When KGaBr₃ (C2/m, #12) is calculated with r²SCAN, the ⟨d⟩ from the K site to its 9 NNs is 3.628 Å.